Calculated properties

[r²SCAN] FrCs3Br4 (#65), biaxial ε∥ = -2.25%, (010) plane: longest distance from Fr to its first shell of neighbours = 3.729 Å, strain normal to the (010) plane = 0.558 %
[HSE06] Fr3CsPt2H4 (#38), biaxial ε∥ = +3%, (100) plane: longest distance from Fr to its first shell of neighbours = 3.784 Å
[r²SCAN] FrK4Br5 (#71): longest distance from Fr to its first shell of neighbours = 3.638 Å